alpha-quartz silica (P3_221, trigonal), F-Al pair (F_O–Al_Si), charge +1, spin 1/2, about C1 symmetry, nucleus: F with 1 Si at 1.68 Å and 1 Al at 1.81 Å, part of the defect, 2.77 Å from the atom with the most spin / r2SCAN on HSE06 geometries (remark: HSE06, which gave the structure, may spread the hole too far; in a test radical the isotropic part was over 25% off the all-electron value) / isotropic ¹⁹F hyperfine coupling a: -10.9 MHz / axial ¹⁹F hyperfine coupling b (A∥ = a + 2b): 1.05 MHz
rutile titanium dioxide (P4_2/mnm, tetragonal), F incorporated on the O sublattice, charge 0, spin 1/2, about Cs symmetry, nucleus: F with 3 Ti at 2.08 to 2.14 Å, part of the defect, 2.08 Å from the atom with the most spin / r2SCAN on HSE06 geometries (remark: in a test radical the isotropic part was over 25% off the all-electron value) / isotropic ¹⁹F hyperfine coupling a: 6.13 MHz / axial ¹⁹F hyperfine coupling b (A∥ = a + 2b): 9.48 MHz
ferroelectric orthorhombic hafnium oxide, F incorporated on the O sublattice, charge 0, spin 1/2, on the O site with 3 Hf at a mean 2.10 Å, about C1 symmetry, nucleus: F with 3 Hf at 2.19 to 2.28 Å and 1 O at 2.49 Å, part of the defect, 2.19 Å from the atom with the most spin / r2SCAN on HSE06 geometries (remark: this charge is never the stable one; the electron may be partly the host's own; in a test radical the isotropic part was over 25% off the all-electron value) / isotropic ¹⁹F hyperfine coupling a: 0.67 MHz / axial ¹⁹F hyperfine coupling b (A∥ = a + 2b): 2.87 MHz
wurtzite GaN (P63mc), vacancy of Ga next to interstitial F, charge -1, spin 1/2, about C1 symmetry, nucleus: F with 1 N at 1.44 Å, part of the defect, 2.51 Å from the atom with the most spin / DD-PBE0 on HSE06 geometries / isotropic ¹⁹F hyperfine coupling a: 49.8 MHz / axial ¹⁹F hyperfine coupling b (A∥ = a + 2b): 40.7 MHz / net spin on the atom (in its Voronoi cell): 0.023 electrons
IGZO (InGaZnO4) (P2/m, monoclinic), F-Si pair (F_i–Si_Ga), Ga and Zn ordered in rows, charge +1, spin 1/2, about C1 symmetry, nucleus: F with 1 Ga at 1.84 Å and 1 Zn at 1.95 Å, part of the defect, 2.29 Å from the atom with the most spin / DD-PBE0 on HSE06 geometries (remark: a lower, rearranged state exists) / isotropic ¹⁹F hyperfine coupling a: 115 MHz / axial ¹⁹F hyperfine coupling b (A∥ = a + 2b): 69.1 MHz / net spin on the atom (in its Voronoi cell): 0.032 electrons
gallium arsenide (GaAs), F incorporated on the As sublattice, charge +1, spin 1/2, about Cs symmetry, nucleus: F with 2 Ga at 2.04 to 2.05 Å, part of the defect, 3.13 Å from the atom with the most spin / r2SCAN on HSE06 geometries (remark: this charge is never the stable one; in a test radical the isotropic part was over 25% off the all-electron value) / isotropic ¹⁹F hyperfine coupling a: 485 MHz / axial ¹⁹F hyperfine coupling b (A∥ = a + 2b): 28.6 MHz